DFT results

compound	system	method	displacement of Nb from the lattice site [Å]
ZnO	Nb_Zn, net charge +3 e	r²SCAN	0.06